First-principles data

rev-vdW-DF2 predicts that NbS2H (R3m) has a bulk modulus of 57 GPa.
AM05 gives CoFeTa₄ (I422) a volume of 15.1 Å³/atom.
hybrid DFT (HSE06) gives Sn₃CoRe₂ (Cmmm) (using the Mn₂CoSn₃ cell parameters) a calculated band gap of 0.00 eV.
DFT (LDA) predicts that MgWPd6 (P4/mmm) has a density of states within about 0.2 eV of the Fermi level of 0.368 states/eV per atom.
DFT (LDA) gives MoCs₂OF₅ (I4mm) (remark: doubtful: it includes the strain energy of another functional's geometry) a formation energy of -2.86 eV/atom.
PBEsol+D3(BJ) predicts that Sr₄GeTeI₂ (P2/m) (uniaxially strained by -3% along [100]) has an energy relative to the unstrained cell of 4.149 meV/atom and a uniaxial stress, positive in tension of -1.171 GPa.
GW (G0W0 from HSE06) predicts that Sc2AlN3 (Immm) (at 5 GPa) has a calculated smallest direct gap of 3.130 eV.
HISS predicts that AlLa₂Mg (P4/mmm) has a density of states within about 0.2 eV of the Fermi level of 0.677 states/eV per atom and a mean Fermi velocity of 2.848 10⁵ m/s.
DFT (r2SCAN) gives Ba3GeN (Pm-3m) (on the lattice of Ba3SnN) a density of states within about 0.2 eV of the Fermi level of 1.478 states/eV per atom, a Drude plasma energy (mean over directions) of 2.705 eV and a resistivity times mean free path, ρλ (mean over directions) of 16.38 10⁻¹⁶ Ω m².
r²SCAN+rVV10 predicts that InSbS₃ (Pmn2₁) (remark: doubtful) has a hole mass (harmonic mean over directions) of 1.442 m_e.
BEEF-vdW gives ordered In₀.₅Al₀.₅Zn (P4/mmm) an elastic constant C33 of 73.00 GPa, an elastic constant C44 of 2.37 GPa and a Poisson's ratio (Hill average) of 0.446.
PET-MAD-S 1.6 (machine-learned potential) predicts that PbZnAg₂Te₄ (I4̄2m) has a shear modulus (Hill average) of 11.65 GPa, a Young's modulus (Hill average) of 31.99 GPa, an elastic constant C11 of 50.45 GPa, an elastic constant C12 of 35.86 GPa, an elastic constant C13 of 38.19 GPa and an elastic constant C33 of 50.29 GPa.
OFR2 predicts that ZnNiLa₂ (Amm2) (P = 1.5 GPa) has a density of states within about 0.2 eV of the Fermi level of 0.992 states/eV per atom and a mean Fermi velocity of 2.414 10⁵ m/s.
MACE-MPA-0 (machine-learned potential) gives ZrMg₂SO₃ (Cm) a bulk modulus of 80 GPa.
DFT-PBEsol gives Cu2CdSnSTe3 (Cm) a lowest optical phonon at the zone centre (negative if imaginary) of 44.76 cm⁻¹.
hybrid DFT (HSE06) predicts that Ta2Cu (I4/mmm) has a calculated band gap of 0.00 eV.
DFT-PBEsol gives rubidium cadmium chloride (P6₃/mmc) ((101̄0) biaxial strain, ε_∥ = +1.5%, ε_⊥ = 0) an energy relative to the unstrained cell of 1.466 meV/atom and a mean in-plane stress, positive in tension of 0.530 GPa.
MACE-MPA-0 (machine-learned potential) gives NbFe2In (Fm-3m) (+1% biaxial strain in the (110) plane) a lowest optical phonon at the zone centre (negative if imaginary) of 155.8 cm⁻¹.
WC gives Mg3Ga2O6 (R3m) a mean electron effective mass of 0.28 m_e.
MACE-MPA-0 (machine-learned potential) gives Co3Pt6CuNi2 (C2/m) a transverse speed of sound in a polycrystal of 2.414 km/s and an elastic Debye temperature of 335.9 K.
HISS+SOC gives ordered SrSe₀.₂₅Te₀.₅S₀.₂₅ (Cmmm) a calculated band gap of 2.76 eV.
hybrid DFT (HSE06) gives MnRuPdAl (F-43m) (remark: not the ground state) a formation energy of -0.68 eV/atom.
MACE-MPA-0 (machine-learned potential) predicts that Bi₂Au₃KRb₂ (R3̄m) has a lowest optical phonon at the zone centre (negative if imaginary) of -29.52 cm⁻¹.
DFT (LDA) predicts that CdGa2GeAs4 (I-42m) (remark: without LO-TO splitting) has a highest zone-center phonon frequency of 271 cm-1.
DFT (r2SCAN) predicts that In2Ge2O7 (C2/m) (at 12 GPa) (remark: without LO-TO splitting) has a highest zone-center phonon frequency of 1069 cm-1.
DFT (r2SCAN) predicts that Zr₂CdN (R3̄m) has a resistivity times mean free path, ρλ (in the basal plane) of 14.08 10⁻¹⁶ Ω m² and a resistivity times mean free path, ρλ (along c) of 22.59 10⁻¹⁶ Ω m².
rVV10 predicts that ZrTiSe5S (Pm) has a formation energy of -0.94 eV/atom.
PET-OMAD-S (machine-learned potential) predicts that GaAl₂MoSc₂ (C2/m) (sheared by +3.6% between the [010] and [100] axes) has an energy relative to the unstrained cell of 4.871 meV/atom and a shear stress of 2.544 GPa.
hybrid DFT (HSE06) predicts that CsKGaInCl6 (R3) has a calculated band gap of 2.54 eV.
r²SCAN-L gives BeZn3S4 (Amm2) a mean electron effective mass of 0.24 m_e.
DFT-PBEsol gives AlGa₂Mn₃ (Cmmm) (sheared by +4.5% between the [010] and [001] axes) a net magnetic moment of 1.18 μB/atom.
r²SCAN+D3(BJ) gives K2NiF4-type ZrBa₂O₄ (P = 6 GPa) a lowest optical phonon at the zone centre (negative if imaginary) of 96.92 cm⁻¹, a mean electronic relative permittivity of 4.207, a long-wavelength refractive index (mean over directions) of 2.051 and a birefringence (extraordinary less ordinary index) of 0.041.